Computed values

Within r²SCAN+rVV10//rev-vdW-DF2, CH₃CH₂CH₂CH₂* → CH₃CH₂CHCH₂* + H* on Rh(100) (remark: not checked against measurements) is found to have a reaction energy with each species adsorbed separately of -0.55 eV.

CHCHCC(O)CH₂CH₂CC* → CCHCC(O)CH₂CH₂CC* + H* on Ir(100) was studied in optB88-vdW//rev-vdW-DF2 (remark: not checked against measurements), where its reaction energy with each species adsorbed separately equals 0.41 eV.

the reaction Al(N(CH3)2)2(Me-amd)* → Al(N(CH3)2)(Me-amd)* + N(CH3)2* on Al-terminated NiAl(100) (Me-amd: N,N'-dimethylacetamidinate) was studied in r²SCAN+rVV10//rev-vdW-DF2 (remark: this method puts whole depositions too far uphill), where its reaction energy with each species adsorbed separately equals -0.23 eV.

The reaction Hf-N + HCl → Hf-Cl + H-N of one molecule with one Hf-N bond in amorphous Hf2Si2O5N2 (at one 2.41 Å bond picked as typical, with the attacked Hf bonded to 5 O and 3 N, and the leaving N to 2 Si and 2 Hf at angles of 90°, 97° and 129° to the bond) was studied in PBE0-D3(BJ) on r²SCAN+rVV10 geometries (remark: the same calculation in r2SCAN+rVV10 missed its lab check on reaction energies; a learned potential made the glass; other bonds change too; the search is unsure in glasses with a metal; the molecule falls apart with no barrier; the attacked bond doesn't fully break), where its reaction energy ΔE referenced to the isolated molecule and the bare glass, negative if favorable equals 0.21 eV.